Simulation summary

reaction Ti(N(CH3)2)2Cl2* → Ti(N(CH3)2)Cl2* + N(CH3)2* on Si-terminated C54-TiSi2(111) precovered with 17.6 Ti per nm², 1.36 nm² cell
functional: harmonic transition-state theory on r²SCAN+rVV10//rev-vdW-DF2
remark: the same calculation in rev-vdW-DF2 missed its lab check on clean surfaces' barriers; the program warned about an electronic state; an adsorbed state may be short-lived; it may split as it lands; may be too fast, as any rise to the separated fragments isn't counted
lg(k_fwd/s⁻¹) at 200 °C: 10.6
lg(k_fwd/s⁻¹) at 300 °C: 11.0
lg(k_fwd/s⁻¹) at 400 °C: 11.4

O transfer from adsorbed HCOOH to the surface, leaving adsorbed CHOH, on Ir(211) already bearing 1.6 MeCp ligands per square nanometer, 1.82 nm² cell
functional: harmonic transition-state theory on r²SCAN+rVV10//rev-vdW-DF2
remark: the same calculation in rev-vdW-DF2 missed its lab check on clean surfaces' barriers
lg(k_fwd/s⁻¹) at 200 °C: 6.1
lg(k_fwd/s⁻¹) at 300 °C: 7.2
lg(k_fwd/s⁻¹) at 400 °C: 8.0
log10 of the backward rate constant in site⁻¹ s⁻¹ at 300 °C and unit coverages: 1.2